Simulation summary

Formula  Symmetry  System  Theory  Remark  Result
PtOF2  -  sheet  SOGGA  -  ionization potential 8.57 eV
Ti3Ta2NbRu6  No. 99  -  HSE12  -  density of states within about 0.4 eV of the Fermi level 0.527 states/eV per atom
NbMoNi2Al4  No. 115  neutral Mo vacancy (VMo), 32-site supercell  GGA-PBEsol  -  density of states within about 0.4 eV of the Fermi level 0.828 states/eV per atom
ScAlN2  R3m  -  B3LYP  -  calculated widest gap near the Fermi level 4.420 eV; calculated gap between filled and empty levels 4.420 eV
TeO2  P212121  Mn substituting for Te, 1 in 8  r²SCAN  -  substitution energy -0.99 eV
Ba2PtSi  No. 160  (11-20) surface plane, 6.5-Å-thick slab  r²SCAN  -  work function 2.46 eV
BaSrPt2In4  No. 2  -  SevenNet-l3i5 (machine-learned potential)  -  shear modulus (Hill average) 12.44 GPa; Young's modulus (Hill average) 33.78 GPa; highest zone-centre vibration of the computed cell 122.7 cm⁻¹; energy of mixing from BaPtIn2 and SrPtIn2 in the Cmcm structure 6.697 meV/atom; Poisson's ratio (Hill average) 0.357; longitudinal speed of sound in a polycrystal 2.578 km/s
Ag4Cu  I4/m  -  r²SCAN  -  formation energy 0.08 eV per atom
Cu2InFeSe4  I-42m  -  HSE  -  largest spin moment on one atom 3.871 μB
SrSc2O4  Fd-3m, cubic  substitutional Hg impurity at the Sc site, 1 of 8 replaced  GGA-PBEsol  -  net spin moment of the cell 1 μB; largest spin moment on one atom 0.213 μB
elpasolite Cs2NaLaCl6  -  K replacing Na (KNa), substitution level 1/4  DFT-LDA  -  substitution energy 0.27 eV
In3AlN3P  No. 8  (010) surface plane, 7.1-Å-thick slab  HLE16  -  ionization potential 5.24 eV
FeSi-type PdAl  -  Nb replacing Al (NbAl), substitution level 1/16  DFT-LDA  doubtful: it includes the strain energy of another functional's geometry  substitution energy 2.01 eV
Ca5MgS6  No. 12  -  PBEsol+SOC  -  calculated widest gap near the Fermi level 2.329 eV; calculated gap between filled and empty levels 2.329 eV
Li3Ta3O8N  No. 1  dopants far apart  r²SCAN  doubtful: the reference from which the result counts may be unsound  interaction energy of the pair (negative for attraction) -0.102 eV
NaZnHgGaO4  No. 82  -  GGA-PBEsol  -  density 6.428 g/cm³; mean distance to the nearest neighbour 1.979 Å; lattice constant a 5.081 Å; lattice constant c 8.460 Å; mean distance from Hg to its 4 nearest neighbours 2.270 Å; mean distance from Zn to its 4 nearest neighbours 1.965 Å